Computed values

crystal	space group	case	functional	remark	average phonon energy ⟨ħω⟩ for hole trapping at a defect of charge 0 [meV]
tetragonal ordered Hf$_{0.75}$Ti$_{0.25}$O$_2$	I-42m, no. 121	Nb$_{Hf}$, Wyck. 4d, x/a = 0, y/b = 0.5, z/c = 0.25	r2SCAN with HSE06 band edges	further charges may be stable	79